HF-modified Ge(100) (6.3 HF nm⁻² added to the bare p(2×2) buckled-dimer surface), recoil ejection of HF from the surface, kick along the outward normal to the group HF as a whole, which has no covalent bonds to the surface and whose F is outermost, 1.28 nm² cell at 0 K, one trajectory after a recoil of 1.415 eV by r2SCAN molecular dynamics (remark: may be off, as the trajectory didn't conserve energy well) -> greatest force pulling the HF back 0.59 eV/Å, rise of the HF at the greatest force 0.430 Å, angle of its flight from the normal (as the HF comes clear) 32 degrees, kinetic energy of its lateral motion (as the HF comes clear) 0.11 eV, kinetic energy of its rotation and vibration (as the HF comes clear) 0.01 eV, kinetic energy of the slab (as the HF comes clear) 0.31 eV